First-principles data

At the PBE-D4 level, Mg-doped AlPO4 chabazite with a charge-compensating proton shows an E_bind(NH3) of 170 kJ/mol, an E_bind(H2O) of 102 kJ/mol, an E_bind(PH3) of 73.7 kJ/mol and a maximum diameter of a sphere that can diffuse through of 3.4 Å.